Heusler TiCo2Al in Fm-3m by PBEsol -> density of states within about 0.2 eV of the Fermi energy 0.521 states/eV per atom, Fermi-surface average of v$_F$ 2.958 10⁵ m/s, spin polarization around the Fermi energy 51.70 %, modulus of rigidity (Hill average) 103.3 GPa, Young's modulus (Voigt–Reuss–Hill average) 263.3 GPa, C$_{11}$ 296.8 GPa
IrPd$_3$Ge$_4$ (iridium palladium germanide) in Pm, #6 by PBEsol -> calculated bandgap 0.00 eV
Cd$_5$MgSe$_4$Te$_2$ in P3m1, #156, ε_[11$\bar{2}$0] = +0.8%, uniaxial by HSE06 -> lattice parameter a 4.425 angstrom, lattice constant c 21.58 angstrom, density 5.223 g/cm3, mean NN distance 2.681 angstrom, distance from selenium to the closest atom in its first coordination shell 2.577 angstrom, first-shell Se bond distance (max.) 2.693 angstrom
Ba$_2$PbBr$_3$I$_3$ in P$\bar{6}$2c, #190 by r2SCAN -> volume 36.1 Å^3/atom